When tricarbonyl(trimethylenemethane)ruthenium adsorbed on a full inhibitor layer of (dimethylamino)dimethyl(3,3,3-trifluoropropyl)silane (bound by SiMe2(C2H4CF3)(NMe2) + H* → SiC5H10F3* + C2H7N; 2.1 per nm²) on amorphous SiO2 with 4.1 OH/nm² (lateral cell area: 1.45 nm²) is calculated with r2SCAN+rVV10 (remark: not checked against measurements; one patch of a glass that a learned potential made; the slab has a lower form), the adsorption energy for molecular (undissociated) adsorption, negative if favourable is -0.65 eV. We ran optB88-vdW//r2SCAN+rVV10 on tris(methylcyclopentadienyl)yttrium adsorbed on a full inhibitor layer of aniline (bound by aniline → C6H6N* + ½ H2; 2.7 per nm²) on clean tungsten (110) surface (lateral cell area: 1.48 nm²) (remark: not checked against measurements) and found that its adsorption energy for molecular (undissociated) adsorption, negative if favourable is -1.23 eV. When Mo(CO)6 adsorbed on Cu(100), with half a layer of Cl in fourfold hollows (c(2×2)) (1.01 nm² cell) is calculated with optB88-vdW//r2SCAN+rVV10 (remark: not checked against measurements), the adsorption energy for molecular (undissociated) adsorption, negative if favourable is -0.49 eV. When MoCl5 adsorbed on a full inhibitor layer of benzoic acid (bound by PhCOOH → C7H5O2* + ½ H2; 5.6 per nm²), less one molecule per cell, on clean (100)-oriented TiN surface (lateral cell area: 1.78 nm²) is calculated with rev-vdW-DF2//r2SCAN+rVV10 (remark: not checked against measurements; the adsorbed precursor is ionized, so this holds only at about one per cell), the adsorption energy for molecular (undissociated) adsorption, negative if favourable is -1.59 eV. When bis(ethylcyclopentadienyl)ruthenium adsorbed on a full inhibitor layer of pyridine (bound by pyridine → C5H4N* + H*; 2.0 per nm²), less one molecule per cell, on Mo native oxide, modeled as a-MoO3 with 4.1 OH/nm² (lateral cell area: 1.46 nm²) is calculated with rev-vdW-DF2//r2SCAN+rVV10 (remark: not checked against measurements; one patch of a glass that a learned potential made), the adsorption energy for molecular (undissociated) adsorption, negative if favourable is -0.83 eV. When pentakis(dimethylamido)tantalum adsorbed on a full inhibitor layer of aniline (bound by aniline → C6H6N* + ½ H2; 3.9 per nm²), less one molecule per cell, on uncovered cubic TaN(100) in a distorted form (lateral cell area: 1.54 nm²) is calculated with rev-vdW-DF2//r2SCAN+rVV10 (remark: not checked against measurements; its electronic state is in doubt; the ideal slab's distortion is peculiar to this cell), the adsorption energy for molecular (undissociated) adsorption, negative if favourable is -0.86 eV. When bis(ethylbenzene)molybdenum adsorbed on a full inhibitor layer of butylphosphonic acid (bound by BuPO3H2 → PC4H10O3* + ½ H2; 5.9 per nm²), less one molecule per cell, on clean molybdenum (110) surface (lateral cell area: 1.54 nm²) is calculated with rev-vdW-DF2//r2SCAN+rVV10 (remark: not checked against measurements; the reference layer relaxed to a lower form), the adsorption energy for molecular (undissociated) adsorption, negative if favourable is -0.52 eV. When tricarbonyl(1,3-cyclohexadiene)ruthenium adsorbed on clean cobalt (0001) surface (lateral cell area: 0.84 nm²) is calculated with r2SCAN+rVV10, the adsorption energy for molecular (undissociated) adsorption, negative if favourable is -2.82 eV. When bis(cyclopentadienyl)ruthenium adsorbed on β-Si3N4(0001) surface with 6.0 Cl atoms and 6.0 NH groups per nm² (lateral cell area: 1.50 nm²) is calculated with HSE06-D3(BJ)//r2SCAN+rVV10 (remark: not checked against measurements), the adsorption energy for molecular (undissociated) adsorption, negative if favourable is -0.51 eV. We ran rev-vdW-DF2//r2SCAN+rVV10 on bis(ethylbenzene)molybdenum adsorbed on wurtzite CoO(0001) with 5.7 bridging OH per nm² (a model of native cobalt oxide) (lateral cell area: 1.40 nm²) (remark: not checked against measurements; this method nearly closes the oxide's gap) and found that its adsorption energy for molecular (undissociated) adsorption, negative if favourable is -0.90 eV. When H2 adsorbed on amorphous Ta2O5 with 4.7 OH per nm², carrying the product of O-H* + Ru(acac)3 → O-Ru(acac)2* + Hacac (lateral cell area: 1.27 nm²) is calculated with HSE06-D3(BJ)//r2SCAN+rVV10 (remark: not checked against measurements; a structure isn't fully relaxed; one patch of a glass that a learned potential made; the slab has a lower form), the adsorption energy for molecular (undissociated) adsorption, negative if favourable is -0.74 eV. We ran optB88-vdW//r2SCAN+rVV10 on Si3H8 adsorbed on amorphous HfO2 with 6.7 OH/nm² (lateral cell area: 1.19 nm²) (remark: not checked against measurements; one patch of a glass that a learned potential made) and found that its adsorption energy for molecular (undissociated) adsorption, negative if favourable is -0.88 eV. We ran optB88-vdW//r2SCAN+rVV10 on H2 adsorbed on Si(100)-(2×1), with one H on each dimer atom, carrying the product of Si-H* + Ru(dmpd)2 → Si-Ru(dmpd)* + Hdmpd (with further changes of bonds) (lateral cell area: 1.18 nm²) (remark: not checked against measurements; includes a rearrangement of the surface; the precursor's own reaction is doubtful) and found that its adsorption energy for molecular (undissociated) adsorption, negative if favourable is -0.11 eV. When tricarbonyl(trimethylenemethane)ruthenium adsorbed on a full inhibitor layer of phenol (bound by phenol → C6H5O* + ½ H2; 2.5 per nm²) on clean ruthenium (0001) surface (lateral cell area: 1.57 nm²) is calculated with rev-vdW-DF2//r2SCAN+rVV10 (remark: not checked against measurements), the adsorption energy for molecular (undissociated) adsorption, negative if favourable is -0.51 eV. We ran ωB97M-V//r2SCAN+rVV10 on bis(cyclopentadienyl)ruthenium adsorbed on a-Si2N2O with NH2, OH and NH surface densities of 1.7, 3.4 and 3.4 nm⁻² (lateral cell area: 1.18 nm²) (remark: not checked against measurements; one patch of a glass that a learned potential made; the slab has a lower form) and found that its adsorption energy for molecular (undissociated) adsorption, negative if favourable is -0.87 eV. We ran RPBE//r2SCAN+rVV10 on H2 adsorbed on a full inhibitor layer of pyridine (bound by pyridine → C5H4N* + H*; 3.8 per nm²) on bare C54-TiSi2(001) (1.57 nm² cell) (remark: r2SCAN+rVV10 missed its lab check on layers' densities and losses; the slab has a lower form) and found that its adsorption energy for molecular (undissociated) adsorption, negative if favourable is 0.07 eV.